Computed values

GGA-PBEsol run on orthorhombic CuP in Cmcm, in the RuP lattice finished: avg. NN distance r_NN = 2.301 Å, average of the 5 shortest interatomic distances from the Cu site = 2.398 Å